formula; symmetry; case; theory; remark; result
TiMoN; P3m1; -; PBEsol; -; lowest optical phonon at the zone centre (negative if imaginary) 199.3 cm⁻¹
CdHgTe₂; P3m1; -3% uniaxial deformation along [112̄0]; PBEsol; without LO-TO splitting; top optical phonon 147 cm⁻¹
BaSrOS; P4/mmm; -; PBE; without LO-TO splitting; top optical phonon 231 cm⁻¹
B2 ruthenium aluminide; -; -1.5% (111) biaxial strain; PBEsol; -; "density of states within about 0.2 eV of the Fermi level 0.756 states/eV per atom; mean Fermi velocity 5.782 10⁵ m/s; energy relative to the unstrained cell 8.690 meV/atom; mean in-plane stress, positive in tension -7.046 GPa"
double perovskite Rb₂NaInF₆; -; -; optB88-vdW; -; mean electron mass 0.58 electron masses
BiInGa₂O₆; R3̄; R3̄ ordered phase, 100% dissimilar pairs; LDA; -; calculated band gap 1.75 eV
Na₃AlCSe; Ima2; -2% (001) biaxial strain; PBEsol; -; calculated smallest direct gap 0.993 eV
sodium chromite; C2/m; +1.5% (001) biaxial strain; PBEsol; -; "hole mass (harmonic mean over directions) 2.366 m_e; largest spin moment on one atom 2.708 μB; energy relative to the unstrained cell 3.851 meV/atom; mean in-plane stress, positive in tension 4.350 GPa"